Relaxed structures from a DFT study of the reaction ZrCp(NMe2)3 → Zr(C5H5)(NMe2)2* + NMe2* (dissociative adsorption) on bare wurtzite ZnO(10-10)

They can include metastable forms and reference structures, such as a clean host or a free molecule. Learned potentials proposed many of the starting structures, and made any amorphous part.

A slab (C11H23N3O64Zn64Zr), relaxed in r2SCAN+rVV10 with the first 64 atoms held:
166
Lattice="12.9027 0 0 0 10.3924 0 0 0 30" pbc="T T F"
O 1.611 1.972 6
O 4.837 1.972 6
O 8.062 1.972 6
O 11.288 1.972 6
O 1.611 7.168 6
O 4.837 7.168 6
O 8.062 7.168 6
O 11.288 7.168 6
Zn 1.607 0.163 6.344
Zn 4.833 0.163 6.344
Zn 8.059 0.163 6.344
Zn 11.284 0.163 6.344
Zn 1.607 5.359 6.344
Zn 4.833 5.359 6.344
Zn 8.059 5.359 6.344
Zn 11.284 5.359 6.344
Zn 3.224 2.578 6.815
Zn 6.45 2.578 6.815
Zn 9.675 2.578 6.815
Zn 12.901 2.578 6.815
Zn 3.224 7.774 6.815
Zn 6.45 7.774 6.815
Zn 9.675 7.774 6.815
Zn 12.901 7.774 6.815
O 3.22 4.541 6.964
O 6.446 4.541 6.964
O 9.671 4.541 6.964
O 12.897 4.541 6.964
O 3.22 9.737 6.964
O 6.446 9.737 6.964
O 9.671 9.737 6.964
O 12.897 9.737 6.964
O 0.003 1.941 8.765
O 3.228 1.941 8.765
O 6.454 1.941 8.765
O 9.68 1.941 8.765
O 0.003 7.137 8.765
O 3.228 7.137 8.765
O 6.454 7.137 8.765
O 9.68 7.137 8.765
Zn -0.001 5.179 8.878
Zn 3.225 5.179 8.878
Zn 6.45 5.179 8.878
Zn 9.676 5.179 8.878
Zn -0.001 10.376 8.878
Zn 3.225 10.376 8.878
Zn 6.45 10.376 8.878
Zn 9.676 10.376 8.878
Zn 1.616 2.556 9.675
Zn 4.841 2.556 9.675
Zn 8.067 2.556 9.675
Zn 11.293 2.556 9.675
Zn 1.616 7.752 9.675
Zn 4.841 7.752 9.675
Zn 8.067 7.752 9.675
Zn 11.293 7.752 9.675
O 1.612 4.53 9.758
O 4.838 4.53 9.758
O 8.064 4.53 9.758
O 11.289 4.53 9.758
O 1.612 9.726 9.758
O 4.838 9.726 9.758
O 8.064 9.726 9.758
O 11.289 9.726 9.758
O 11.299 1.931 11.548
O 11.289 7.127 11.542
O 4.848 1.93 11.569
O 8.096 1.928 11.573
O 1.612 1.957 11.562
Zn 1.632 5.172 11.631
Zn 4.845 5.174 11.642
Zn 8.071 5.156 11.644
Zn 11.269 5.162 11.631
O 1.613 7.139 11.559
O 8.062 7.135 11.563
O 4.824 7.155 11.587
Zn 1.636 10.384 11.594
Zn 11.246 10.363 11.593
Zn 4.829 10.343 11.657
Zn 8.071 10.345 11.658
Zn 3.234 2.59 12.441
Zn 6.478 2.579 12.443
Zn 12.881 2.656 12.419
O 12.899 9.673 12.393
Zn 9.72 2.559 12.512
O 9.676 4.518 12.543
O 0.004 4.597 12.535
Zn 12.89 7.697 12.501
Zn 3.191 7.792 12.48
Zn 6.462 7.769 12.473
Zn 9.696 7.758 12.46
O 6.452 4.544 12.557
O 3.233 4.551 12.564
O 6.447 9.734 12.565
O 9.699 9.729 12.587
O 3.189 9.764 12.599
Zn 12.845 0.035 14.115
O 0.036 1.958 14.266
O 9.702 7.102 14.312
O 3.218 1.939 14.365
O 6.478 1.946 14.368
O 9.77 1.896 14.389
O 3.163 7.222 14.395
O 6.466 7.156 14.408
O 12.857 7.163 14.392
Zn 9.733 5.11 14.489
Zn 3.224 5.234 14.493
Zn 6.481 5.173 14.509
Zn 12.85 5.166 14.489
Zn 9.743 10.333 14.512
Zn 3.137 10.365 14.518
Zn 6.451 10.365 14.511
Zn 1.604 2.816 14.925
Zn 4.852 2.775 14.935
Zn 8.145 2.715 14.968
Zn 4.834 7.962 14.978
Zn 8.129 7.918 15.052
O 11.307 4.435 15.316
O 8.09 4.536 15.313
O 1.605 4.617 15.315
O 4.833 4.587 15.297
Zn 1.543 7.736 15.347
O 4.783 9.792 15.305
O 8.095 9.762 15.294
Zn 11.396 2.532 15.401
Zn 11.231 7.726 15.351
O 11.472 9.707 15.372
O 1.369 9.916 15.394
H 2.893 1.401 16.887
H 9.678 0.568 16.986
H 8.792 6.634 16.971
Zr 0.032 9.931 16.969
H 3.172 9.264 17.143
N 11.576 1.532 17.193
H 11.348 6.148 17.199
H 9.587 2.326 17.287
N 1.503 7.947 17.302
C 10.913 7.125 17.398
C 9.503 7.334 17.41
C 10.142 1.398 17.52
H 3.591 7.576 17.501
H 0.35 6.196 17.656
C 2.855 8.379 17.689
H 0.227 2.835 17.834
H 2.079 5.963 17.782
C 2.58 1.377 17.935
H 11.512 3.537 17.916
C 1.268 6.671 17.99
N 1.397 0.577 18.072
C 12.087 2.613 18.061
C 9.21 8.453 18.194
H 2.433 2.415 18.275
C 11.476 8.141 18.269
H 8.232 8.888 18.339
H 3.42 0.962 18.512
H 9.993 1.231 18.594
C 10.41 8.924 18.744
H 12.426 8.03 18.776
H 2.91 8.6 18.764
H 12.007 2.348 19.123
H 1.219 6.803 19.082
C 0.992 0.374 19.443
H 10.499 9.748 19.438
H 0.033 10.216 19.499
H 0.823 1.314 19.985
H 1.722 10.169 20.01

A slab (C11H23N3O64Zn64Zr), relaxed in r2SCAN+rVV10 with the first 64 atoms held:
166
Lattice="12.9027 0 0 0 10.3924 0 0 0 30" pbc="T T F"
O 1.611 1.972 6
O 4.837 1.972 6
O 8.062 1.972 6
O 11.288 1.972 6
O 1.611 7.168 6
O 4.837 7.168 6
O 8.062 7.168 6
O 11.288 7.168 6
Zn 1.607 0.163 6.344
Zn 4.833 0.163 6.344
Zn 8.059 0.163 6.344
Zn 11.284 0.163 6.344
Zn 1.607 5.359 6.344
Zn 4.833 5.359 6.344
Zn 8.059 5.359 6.344
Zn 11.284 5.359 6.344
Zn 3.224 2.578 6.815
Zn 6.45 2.578 6.815
Zn 9.675 2.578 6.815
Zn 12.901 2.578 6.815
Zn 3.224 7.774 6.815
Zn 6.45 7.774 6.815
Zn 9.675 7.774 6.815
Zn 12.901 7.774 6.815
O 3.22 4.541 6.964
O 6.446 4.541 6.964
O 9.671 4.541 6.964
O 12.897 4.541 6.964
O 3.22 9.737 6.964
O 6.446 9.737 6.964
O 9.671 9.737 6.964
O 12.897 9.737 6.964
O 0.003 1.941 8.765
O 3.228 1.941 8.765
O 6.454 1.941 8.765
O 9.68 1.941 8.765
O 0.003 7.137 8.765
O 3.228 7.137 8.765
O 6.454 7.137 8.765
O 9.68 7.137 8.765
Zn -0.001 5.179 8.878
Zn 3.225 5.179 8.878
Zn 6.45 5.179 8.878
Zn 9.676 5.179 8.878
Zn -0.001 10.376 8.878
Zn 3.225 10.376 8.878
Zn 6.45 10.376 8.878
Zn 9.676 10.376 8.878
Zn 1.616 2.556 9.675
Zn 4.841 2.556 9.675
Zn 8.067 2.556 9.675
Zn 11.293 2.556 9.675
Zn 1.616 7.752 9.675
Zn 4.841 7.752 9.675
Zn 8.067 7.752 9.675
Zn 11.293 7.752 9.675
O 1.612 4.53 9.758
O 4.838 4.53 9.758
O 8.064 4.53 9.758
O 11.289 4.53 9.758
O 1.612 9.726 9.758
O 4.838 9.726 9.758
O 8.064 9.726 9.758
O 11.289 9.726 9.758
O 11.282 1.933 11.545
O 11.29 7.119 11.536
O 1.593 1.93 11.557
O 4.841 1.936 11.566
O 8.101 1.933 11.575
Zn 4.841 5.147 11.64
Zn 11.283 5.148 11.633
Zn 1.616 5.163 11.637
Zn 8.07 5.158 11.639
O 1.597 7.142 11.568
O 4.835 7.125 11.555
O 8.086 7.14 11.569
Zn 1.587 10.352 11.645
Zn 4.827 10.355 11.638
Zn 8.09 10.352 11.647
Zn 11.295 10.367 11.621
Zn 3.208 2.572 12.432
Zn 6.473 2.574 12.427
Zn 3.221 7.781 12.424
Zn 6.453 7.776 12.414
Zn 9.721 2.574 12.517
Zn 12.869 2.596 12.462
O 3.228 4.532 12.542
O 6.456 4.533 12.545
O 9.674 4.534 12.541
O 0.001 4.555 12.528
Zn 9.719 7.77 12.462
Zn 12.867 7.755 12.469
O 6.453 9.735 12.528
O 3.211 9.74 12.555
O 9.713 9.739 12.585
O 12.874 9.722 12.578
O 12.878 1.923 14.305
O 3.24 7.138 14.341
O 6.427 7.123 14.33
O 9.757 7.143 14.345
O 3.2 1.939 14.356
O 6.477 1.945 14.355
O 9.726 1.929 14.414
O 12.831 7.158 14.362
Zn 9.734 5.145 14.475
Zn 3.236 5.166 14.485
Zn 6.448 5.154 14.492
Zn 12.848 5.159 14.468
Zn 3.188 10.367 14.5
Zn 6.452 10.372 14.461
Zn 9.707 10.371 14.484
Zn 12.877 10.377 14.463
Zn 4.835 2.734 14.943
Zn 1.564 2.784 14.925
Zn 8.107 2.781 14.94
Zn 1.589 7.882 14.919
Zn 8.09 7.861 14.874
Zn 4.84 7.984 14.946
O 8.076 9.687 15.209
O 4.839 4.543 15.314
O 11.295 4.464 15.29
O 1.597 4.607 15.274
O 8.084 4.592 15.304
O 1.569 9.703 15.298
O 4.832 9.792 15.309
Zn 11.331 2.557 15.442
Zn 11.289 7.818 15.362
O 11.299 9.863 15.615
H 0.847 1.109 16.728
H 0.787 2.89 17.012
H 10.228 5.737 17.034
H 8.118 9.619 17.21
C 0.397 1.903 17.332
N 11.83 1.875 17.284
H 12.46 5.874 17.305
H 9.144 7.116 17.287
N 11.218 7.595 17.328
H 0.43 7.395 17.402
H 0.986 9.411 17.389
C 10.099 6.675 17.589
H 8.881 1.706 17.742
C 12.434 6.879 17.742
H 11.86 3.924 17.82
Zr 11.163 9.989 17.767
C 8.67 9.915 18.093
C 11.431 2.983 18.175
H 10.35 3.117 18.201
C 9.098 0.842 18.356
H 0.754 1.774 18.361
C 1.077 9.528 18.476
H 1.849 10.294 18.626
H 10.027 6.415 18.655
H 12.499 6.785 18.836
H 1.46 8.588 18.892
C 9.152 9.097 19.137
N 12.724 9.911 19.103
H 11.795 2.819 19.198
H 8.988 8.041 19.244
C 9.831 0.834 19.572
C 9.854 9.904 20.048
H 10.281 1.685 20.052
C 0.065 10.215 20.497
H 0.911 0.518 20.595
H 10.337 9.552 20.946
H 12.105 0.287 20.968
H 0.329 9.312 21.066

A slab (C11H23N3O64Zn64Zr), relaxed in r2SCAN+rVV10 with the first 64 atoms held:
166
Lattice="12.9027 0 0 0 10.3924 0 0 0 30" pbc="T T F"
O 1.611 1.972 6
O 4.837 1.972 6
O 8.062 1.972 6
O 11.288 1.972 6
O 1.611 7.168 6
O 4.837 7.168 6
O 8.062 7.168 6
O 11.288 7.168 6
Zn 1.607 0.163 6.344
Zn 4.833 0.163 6.344
Zn 8.059 0.163 6.344
Zn 11.284 0.163 6.344
Zn 1.607 5.359 6.344
Zn 4.833 5.359 6.344
Zn 8.059 5.359 6.344
Zn 11.284 5.359 6.344
Zn 3.224 2.578 6.815
Zn 6.45 2.578 6.815
Zn 9.676 2.578 6.815
Zn 12.901 2.578 6.815
Zn 3.224 7.774 6.815
Zn 6.45 7.774 6.815
Zn 9.676 7.774 6.815
Zn 12.901 7.774 6.815
O 3.22 4.541 6.964
O 6.446 4.541 6.964
O 9.672 4.541 6.964
O 12.897 4.541 6.964
O 3.22 9.737 6.964
O 6.446 9.737 6.964
O 9.672 9.737 6.964
O 12.897 9.737 6.964
O 0.003 1.941 8.765
O 3.228 1.941 8.765
O 6.454 1.941 8.765
O 9.68 1.941 8.765
O 0.003 7.137 8.765
O 3.228 7.137 8.765
O 6.454 7.137 8.765
O 9.68 7.137 8.765
Zn -0.001 5.179 8.878
Zn 3.225 5.179 8.878
Zn 6.45 5.179 8.878
Zn 9.676 5.179 8.878
Zn -0.001 10.376 8.878
Zn 3.225 10.376 8.878
Zn 6.45 10.376 8.878
Zn 9.676 10.376 8.878
Zn 1.616 2.556 9.675
Zn 4.841 2.556 9.675
Zn 8.067 2.556 9.675
Zn 11.293 2.556 9.675
Zn 1.616 7.752 9.675
Zn 4.841 7.752 9.675
Zn 8.067 7.752 9.675
Zn 11.293 7.752 9.675
O 1.612 4.53 9.758
O 4.838 4.53 9.758
O 8.064 4.53 9.758
O 11.289 4.53 9.758
O 1.612 9.726 9.758
O 4.838 9.726 9.758
O 8.064 9.726 9.758
O 11.289 9.726 9.758
O 11.301 1.933 11.546
O 11.293 7.119 11.536
O 1.577 1.933 11.576
O 4.838 1.936 11.566
O 8.086 1.93 11.557
Zn 4.837 5.147 11.64
Zn 11.299 5.148 11.633
Zn 1.607 5.158 11.639
Zn 8.063 5.163 11.637
O 1.594 7.139 11.57
O 4.845 7.125 11.555
O 8.082 7.142 11.568
Zn 1.588 10.352 11.647
Zn 4.851 10.355 11.638
Zn 8.091 10.352 11.645
Zn 11.286 10.367 11.621
Zn 3.206 2.574 12.427
Zn 6.471 2.571 12.432
Zn 3.226 7.776 12.414
Zn 6.459 7.781 12.424
Zn 9.713 2.596 12.461
Zn 12.86 2.573 12.519
O 0.005 4.534 12.544
O 3.222 4.533 12.546
O 6.45 4.531 12.542
O 9.677 4.555 12.528
Zn 9.716 7.755 12.467
Zn 12.864 7.77 12.463
O 3.225 9.735 12.527
O 6.467 9.74 12.555
O 9.707 9.722 12.577
O 12.868 9.739 12.585
O 9.703 1.923 14.305
O 3.253 7.122 14.33
O 6.439 7.138 14.341
O 12.825 7.143 14.347
O 3.201 1.945 14.356
O 6.478 1.939 14.356
O 12.854 1.929 14.418
O 9.752 7.158 14.361
Zn 12.847 5.145 14.477
Zn 3.231 5.153 14.492
Zn 6.443 5.166 14.484
Zn 9.735 5.159 14.468
Zn 3.227 10.372 14.459
Zn 6.491 10.367 14.501
Zn 9.704 10.377 14.461
Zn 12.873 10.371 14.484
Zn 4.844 2.734 14.942
Zn 1.57 2.781 14.941
Zn 8.114 2.785 14.924
Zn 1.59 7.86 14.875
Zn 8.091 7.881 14.917
Zn 4.839 7.985 14.946
O 1.603 9.686 15.206
O 4.84 4.543 15.314
O 11.286 4.464 15.294
O 1.595 4.592 15.306
O 8.082 4.608 15.274
O 8.11 9.702 15.299
O 4.847 9.793 15.309
Zn 11.247 2.558 15.445
Zn 11.293 7.82 15.361
O 11.281 9.865 15.614
H 8.822 1.101 16.718
H 8.874 2.882 17.005
H 12.326 5.73 17.05
H 1.554 9.662 17.194
C 9.266 1.896 17.325
N 10.736 1.874 17.285
H 10.099 5.883 17.294
H 0.518 7.102 17.289
N 11.351 7.597 17.328
H 9.235 7.409 17.389
H 8.675 9.42 17.397
C 12.463 6.671 17.597
C 10.128 6.887 17.733
H 0.764 1.735 17.759
H 10.688 3.921 17.83
Zr 11.408 9.99 17.768
C 1.001 9.943 18.081
C 11.123 2.982 18.182
H 12.203 3.124 18.215
C 0.559 0.861 18.362
H 8.905 1.766 18.352
C 8.59 9.531 18.485
H 7.82 10.297 18.645
H 12.534 6.421 18.666
H 10.056 6.791 18.826
H 8.208 8.589 18.898
C 0.53 9.106 19.115
N 9.85 9.909 19.108
H 10.755 2.81 19.203
H 0.708 8.051 19.21
C 12.729 0.829 19.579
C 12.722 9.893 20.038
H 12.267 1.669 20.069
C 9.61 10.208 20.504
H 8.776 0.525 20.607
H 12.244 9.524 20.931
H 10.479 0.258 20.981
H 9.327 9.304 21.065

A slab (C11H23N3O64Zn64Zr), relaxed in r2SCAN+rVV10 with the first 64 atoms held:
166
Lattice="12.9027 0 0 0 10.3924 0 0 0 30" pbc="T T F"
O 1.611 1.972 6
O 4.837 1.972 6
O 8.062 1.972 6
O 11.288 1.972 6
O 1.611 7.168 6
O 4.837 7.168 6
O 8.062 7.168 6
O 11.288 7.168 6
Zn 1.607 0.163 6.344
Zn 4.833 0.163 6.344
Zn 8.059 0.163 6.344
Zn 11.284 0.163 6.344
Zn 1.607 5.359 6.344
Zn 4.833 5.359 6.344
Zn 8.059 5.359 6.344
Zn 11.284 5.359 6.344
Zn 3.224 2.578 6.815
Zn 6.45 2.578 6.815
Zn 9.675 2.578 6.815
Zn 12.901 2.578 6.815
Zn 3.224 7.774 6.815
Zn 6.45 7.774 6.815
Zn 9.675 7.774 6.815
Zn 12.901 7.774 6.815
O 3.22 4.541 6.964
O 6.446 4.541 6.964
O 9.671 4.541 6.964
O 12.897 4.541 6.964
O 3.22 9.737 6.964
O 6.446 9.737 6.964
O 9.671 9.737 6.964
O 12.897 9.737 6.964
O 0.003 1.941 8.765
O 3.228 1.941 8.765
O 6.454 1.941 8.765
O 9.68 1.941 8.765
O 0.003 7.137 8.765
O 3.228 7.137 8.765
O 6.454 7.137 8.765
O 9.68 7.137 8.765
Zn -0.001 5.179 8.878
Zn 3.225 5.179 8.878
Zn 6.45 5.179 8.878
Zn 9.676 5.179 8.878
Zn -0.001 10.376 8.878
Zn 3.225 10.376 8.878
Zn 6.45 10.376 8.878
Zn 9.676 10.376 8.878
Zn 1.616 2.556 9.675
Zn 4.841 2.556 9.675
Zn 8.067 2.556 9.675
Zn 11.293 2.556 9.675
Zn 1.616 7.752 9.675
Zn 4.841 7.752 9.675
Zn 8.067 7.752 9.675
Zn 11.293 7.752 9.675
O 1.612 4.53 9.758
O 4.838 4.53 9.758
O 8.064 4.53 9.758
O 11.289 4.53 9.758
O 1.612 9.726 9.758
O 4.838 9.726 9.758
O 8.064 9.726 9.758
O 11.289 9.726 9.758
O 1.618 7.122 11.525
O 4.849 7.131 11.545
Zn 1.62 0 11.58
O 4.855 1.915 11.558
O 8.095 1.93 11.568
O 11.305 1.94 11.563
O 1.571 1.959 11.561
Zn 1.633 5.161 11.631
Zn 4.845 5.16 11.64
Zn 8.051 5.172 11.643
Zn 11.289 5.18 11.631
O 8.034 7.155 11.603
O 11.319 7.156 11.591
Zn 11.265 10.365 11.605
Zn 4.84 10.332 11.66
Zn 8.056 10.343 11.651
Zn 3.222 2.544 12.415
Zn 6.472 2.569 12.445
Zn 3.225 7.804 12.413
O 0.005 9.672 12.433
Zn 9.71 2.606 12.478
Zn 12.872 2.665 12.471
O 3.232 4.495 12.515
O 9.677 4.569 12.541
Zn 0.07 7.689 12.534
Zn 9.68 7.757 12.454
O 6.451 4.534 12.563
O 0.006 4.612 12.565
Zn 6.392 7.757 12.553
O 6.453 9.724 12.572
O 9.695 9.728 12.568
O 3.173 9.775 12.565
Zn 0.088 0.036 14.154
O 3.182 7.171 14.206
O 3.181 1.87 14.318
O 0.047 1.961 14.342
Zn 9.664 0.013 14.448
O 6.475 1.894 14.36
O 9.725 1.96 14.359
Zn 3.239 5.242 14.401
O 9.727 7.168 14.402
Zn 9.728 5.144 14.495
Zn 6.423 5.187 14.52
Zn 12.897 5.216 14.524
O 0.136 7.221 14.487
O 6.338 7.167 14.488
Zn 3.154 10.29 14.494
Zn 6.414 10.295 14.538
Zn 4.822 2.69 14.897
Zn 1.642 2.837 14.946
Zn 8.084 2.765 14.937
Zn 8.029 7.892 14.962
Zn 11.357 7.953 15.006
O 4.798 4.498 15.255
O 11.319 4.505 15.304
O 1.642 4.634 15.316
O 8.072 4.585 15.288
O 4.765 9.734 15.291
O 8.103 9.721 15.315
O 11.426 9.864 15.286
Zn 11.34 2.598 15.367
Zn 4.655 7.81 15.414
Zn 1.811 7.762 15.503
O 1.316 9.783 15.58
H 2.548 1.213 16.508
H 9.495 0.585 16.843
H 11.224 6.897 16.891
N 3.287 7.523 16.929
H 3.204 5.404 16.976
Zr 12.685 10.178 17.036
N 11.324 1.642 17.19
H 9.295 2.295 17.287
H 3.443 9.568 17.411
C 9.898 1.387 17.461
C 2.337 1.598 17.505
H 2.179 2.693 17.455
C 11.559 7.711 17.538
C 3.34 6.246 17.65
H 12.75 3.049 17.894
H 0.781 7.129 17.892
C 3.432 8.602 17.909
H 9.716 8.902 17.897
H 11.077 3.61 17.95
N 1.211 0.905 18.086
H 3.254 1.452 18.096
C 11.726 2.738 18.096
C 12.85 7.779 18.12
C 10.745 8.689 18.147
H 4.306 6.128 18.159
H 2.563 6.193 18.429
H 9.739 1.116 18.515
H 4.375 8.494 18.463
H 2.62 8.59 18.649
H 11.651 2.437 19.149
C 12.816 8.769 19.125
C 11.52 9.342 19.131
C 1.185 1.222 19.504
H 1.23 2.307 19.675
H 0.734 9.033 19.771
H 11.174 10.134 19.78
H 2.057 0.782 20.013
H 0.285 0.857 19.996

A slab (C11H23N3O64Zn64Zr), relaxed in r2SCAN+rVV10 with the first 64 atoms held:
166
Lattice="12.9027 0 0 0 10.3924 0 0 0 30" pbc="T T F"
O 1.611 1.972 6
O 4.837 1.972 6
O 8.062 1.972 6
O 11.288 1.972 6
O 1.611 7.168 6
O 4.837 7.168 6
O 8.062 7.168 6
O 11.288 7.168 6
Zn 1.607 0.163 6.344
Zn 4.833 0.163 6.344
Zn 8.059 0.163 6.344
Zn 11.284 0.163 6.344
Zn 1.607 5.359 6.344
Zn 4.833 5.359 6.344
Zn 8.059 5.359 6.344
Zn 11.284 5.359 6.344
Zn 3.224 2.578 6.815
Zn 6.45 2.578 6.815
Zn 9.676 2.578 6.815
Zn 12.901 2.578 6.815
Zn 3.224 7.774 6.815
Zn 6.45 7.774 6.815
Zn 9.676 7.774 6.815
Zn 12.901 7.774 6.815
O 3.22 4.541 6.964
O 6.446 4.541 6.964
O 9.672 4.541 6.964
O 12.897 4.541 6.964
O 3.22 9.737 6.964
O 6.446 9.737 6.964
O 9.672 9.737 6.964
O 12.897 9.737 6.964
O 0.003 1.941 8.765
O 3.228 1.941 8.765
O 6.454 1.941 8.765
O 9.68 1.941 8.765
O 0.003 7.137 8.765
O 3.228 7.137 8.765
O 6.454 7.137 8.765
O 9.68 7.137 8.765
Zn -0.001 5.179 8.878
Zn 3.225 5.179 8.878
Zn 6.45 5.179 8.878
Zn 9.676 5.179 8.878
Zn -0.001 10.376 8.878
Zn 3.225 10.376 8.878
Zn 6.45 10.376 8.878
Zn 9.676 10.376 8.878
Zn 1.616 2.556 9.675
Zn 4.841 2.556 9.675
Zn 8.067 2.556 9.675
Zn 11.293 2.556 9.675
Zn 1.616 7.752 9.675
Zn 4.841 7.752 9.675
Zn 8.067 7.752 9.675
Zn 11.293 7.752 9.675
O 1.612 4.53 9.758
O 4.838 4.53 9.758
O 8.064 4.53 9.758
O 11.289 4.53 9.758
O 1.612 9.726 9.758
O 4.838 9.726 9.758
O 8.064 9.726 9.758
O 11.289 9.726 9.758
O 1.584 7.13 11.542
O 4.869 7.13 11.541
O 1.589 1.909 11.553
O 4.865 1.909 11.553
O 8.067 1.944 11.562
O 11.29 1.944 11.562
Zn 1.621 5.167 11.641
Zn 4.831 5.167 11.641
Zn 8.032 5.202 11.627
Zn 11.323 5.202 11.627
O 8.042 7.169 11.598
O 11.315 7.169 11.598
Zn 8.032 10.362 11.601
Zn 11.324 10.362 11.601
Zn 1.589 10.322 11.654
Zn 4.863 10.322 11.654
Zn 3.227 2.532 12.411
Zn 0.006 2.58 12.45
Zn 6.448 2.58 12.449
Zn 9.678 2.654 12.378
Zn 3.227 7.766 12.43
O 3.226 4.482 12.508
O 9.678 4.599 12.52
Zn 9.679 7.765 12.494
O 3.226 9.731 12.503
O 9.678 9.742 12.464
O 0.001 4.54 12.571
O 6.451 4.54 12.57
Zn 0.044 7.763 12.566
Zn 6.41 7.764 12.565
O 6.493 9.736 12.592
O 12.862 9.736 12.592
Zn 9.678 0.09 14.21
O 3.227 7.076 14.205
O 3.227 1.863 14.306
O 9.678 2.031 14.316
O 6.516 1.879 14.369
O 12.84 1.879 14.369
Zn 3.227 5.162 14.439
Zn 9.678 5.257 14.423
O 9.679 7.24 14.413
Zn 0.087 5.231 14.501
Zn 6.367 5.231 14.5
O 0.131 7.205 14.475
O 6.322 7.205 14.474
Zn 3.227 10.265 14.457
Zn 6.503 10.275 14.522
Zn 12.853 10.275 14.522
Zn 1.612 2.656 14.923
Zn 4.841 2.657 14.924
Zn 8.04 2.875 14.895
Zn 11.317 2.875 14.895
O 1.635 4.463 15.294
O 4.818 4.464 15.294
O 8.059 4.675 15.284
O 11.296 4.675 15.286
Zn 7.973 7.648 15.303
Zn 11.383 7.647 15.306
O 1.581 9.753 15.282
O 4.872 9.753 15.282
Zn 1.831 7.842 15.426
Zn 4.623 7.842 15.425
O 8.265 9.777 15.421
O 11.09 9.776 15.422
N 3.227 7.607 16.919
Zr 9.678 9.411 16.916
H 9.693 2.222 17.028
H 3.226 5.491 17.018
H 6.618 9.402 17.217
H 12.743 9.401 17.208
N 8.061 7.82 17.312
N 11.297 7.822 17.314
H 3.227 9.674 17.325
H 5.943 7.79 17.449
H 8.775 5.831 17.518
H 10.577 5.836 17.535
H 0.512 7.789 17.455
C 3.226 6.356 17.679
C 6.788 8.446 17.71
C 12.571 8.45 17.708
C 9.687 1.416 17.752
C 3.227 8.726 17.861
H 7.116 6.063 17.992
H 12.241 6.065 17.996
C 8.109 6.528 18.012
C 11.249 6.533 18.02
H 11.856 1.039 18.086
H 7.512 1.056 18.067
C 8.536 0.814 18.311
C 10.828 0.806 18.322
H 2.342 6.29 18.332
H 4.112 6.289 18.331
H 2.346 8.694 18.518
H 4.11 8.694 18.516
H 6.738 8.589 18.797
H 12.619 8.602 18.794
H 8.405 6.644 19.062
H 10.961 6.656 19.072
C 8.968 10.224 19.231
C 10.381 10.219 19.236
H 8.334 9.584 19.824
H 11.004 9.574 19.835
